First-principles data

We ran DFT (PBEsol) on WSi2 [#139] (C11b structure, uniaxial compression along [110], all other stress components relaxed) (remark: not checked against measurements; in r2SCAN an instability sets in before the peak) and found that its ideal strength in compression (first peak of true stress vs. strain) is 94.9 GPa and its nominal compressive strain at the stress maximum is 17.1 %.

When AlCl3* + ScI3* -> AlCl3I* + ScI2* on Al/Sc-terminated Al3Sc (111) is calculated with RPBE//rev-vdW-DF2 (remark: this method puts whole depositions too far uphill), the reaction energy with each species adsorbed separately is 1.13 eV.

We ran DFT (r2SCAN) on a free-standing 1.75 nm thick (110) film of Rh [Fm-3m] (13 atomic layers) (remark: magnetic here, unlike the bulk, perhaps spuriously) and found that its relaxed interlayer distance between layers 1 and 2 from the top is 1.192 angstrom, its relaxed interlayer distance between layers 2 and 3 from the top is 1.403 angstrom and its relaxed interlayer distance between layers 3 and 4 from the top is 1.346 angstrom.

We ran r2SCAN+rVV10 on a (101) superlattice of rutile TiO2 and SnO2 (2 and 1 cation planes in turn, stress-free, space group P21/c, the ideal rutile cell's axes) (remark: this method missed its lab check; the rutile cell can't hold a distortion that may lower it; undoped rutile TiO2 comes out much too soft) and found that its soft-mode frequency along the a axis is 166 cm-1, its frequency of the b-polarised soft phonon is 123 cm-1, its soft-mode frequency along the c axis is 328 cm-1, its soft-mode fraction of the ionic dielectric constant along a is 0.38, its soft-mode share of the b-axis lattice permittivity is 0.57 and its soft-mode fraction of the ionic dielectric tensor component ε_ion,cc is 0.21.

We ran ωB97M-V/SMD//B3LYP-D4 on the aqueous cleavage of the Si-O bond of SiH(SiH3)2-OH (a cluster model of silicon) by HF2⁻ (microsolvated by 3 extra waters, 1 mol/L etchant, associative route) (remark: this method missed its lab check) and found that its Gibbs energy of activation at 25 °C taken as the largest increase from the reactants or any preceding minimum is 51.3 kJ/mol, its common logarithm of the transition-state theory (TST) rate per bond per second in 1 molar etchant at 25 °C is 3.8 and its log k_2 (Eyring, per bond, k_2 in M⁻¹ s⁻¹, 25 °C, infinite dilution) is 3.8.

When atomic Cl on the Ni/Si-terminated NiSi(111) surface (axes b < a < c, 1.3 Cl atoms/nm², most stable site) is calculated with r2SCAN+rVV10 on rescaled rev-vdW-DF2 geometries (remark: the same calculation in rev-vdW-DF2 missed its lab check on pure metals), the adsorption energy (Cl taken from gaseous HCl minus ½ H2, negative if exothermic) is -1.72 eV.

We ran LAK on r2SCAN geometries on a Zn atom (bonded to 4 O; 3.59 Å from the defect) at interstitial H (charge +1; as a hydroxyl; nearest metals Zn at 2.5 Å, Zn at 2.5 Å, Zn at 2.6 Å, Zn at 2.7 Å and Ga at 3.2 Å) in amorphous In-Ga-Zn oxide (In:Ga:Zn = 1:1:4) (remark: such values missed their lab check; a learned potential made the glass; the sign means little, as η is near 1) and found that its C_Q(⁶⁷Zn) is 14.3 MHz.

We ran LC-ωPBE on a Si dangling bond (backed by three Si) near the interface of HfO2/SiO2 on Si(001) (model 2) (0.6 Å into the Si from interface 1, the upper (001) face of Si against SiO2, total charge 0, reaction: Si• + H2 → Si-H + H) (remark: one path at one site in one model; the same calculation in HSE06 missed its lab check) and found that its E_IS relative to neutral DB + H2(g) is 0.01 eV, its TS energy referenced to the separated reactants, neutral dangling bond and gas-phase H2 is 1.07 eV and its energy of the separated products relative to the separated reactants is 0.95 eV.

We ran PBEsol (partly with r2SCAN force constants) + T-matrix and Boltzmann transport on copper at the aluminum position in corundum (Al2O3) (1E20 defects/cm3 of charge -2, Cu relaxes away from the ideal site, no phonon scattering by carriers, single-mode RTA, 300 K) (remark: the same calculation in r2SCAN missed its lab check on dopants that give free carriers; the defect's scattering is probably a little low; may not be converged in the phonon mesh) and found that its phonon frequency at 50% thermal conductivity accumulation is 4.6 THz and its cutoff phonon mean free path for 50% accumulation of κ_lat is 37 nm.

We ran HSE06 on r2SCAN geometries on a Zn atom (bonded to 4 O; 3.42 Å from the defect) at interstitial H (charge +1; as a hydroxyl; nearest metals Zn at 2.5 Å, Zn at 2.5 Å, In at 2.8 Å, In at 2.9 Å and In at 3.1 Å) in amorphous ternary oxide containing indium and zinc in a mole ratio of 1 to 1 (remark: such values missed their lab check; a learned potential made the glass) and found that its C_Q(⁶⁷Zn) is -16.8 MHz.

When a tin-vacancy complex in Si (charge -1, spin 1/2, about C2h symmetry, nucleus: Si with 3 Si at 2.34 to 2.40 Å and 1 Sn at 2.81 Å, 3.8 Å from the atom with the most spin, mean of 2 alike) is calculated with DD-PBE0 on HSE06 geometries (remark: sensitive to the k-mesh), the Voronoi atomic spin population ρ is -0.029 electrons.

When substitutional W on the Ti site at the 180° domain wall lying in the (100) plane of tetragonal BaTiO3 (a and b constrained to SrTiO3 substrate values, total defect charge q = +2, defect at x, y, z = (0.5, 0.5, 0.5) in the non-polar parent phase cell, one per 65 Å² of wall area, no bowing or kinks during wall motion) is calculated with r2SCAN+rVV10 (remark: not checked against measurements; uncorrected for its images' field, which can attract the wall), the ΔE‡ of the domain-wall step through the defect, easier direction is 0.246 eV, the ΔE‡ of the domain-wall step through the defect, harder direction is 0.246 eV, the overall energy barrier for the domain wall to pass the defect, easier direction is 0.298 eV and the overall energy barrier for the domain wall to pass the defect, harder direction is 0.298 eV.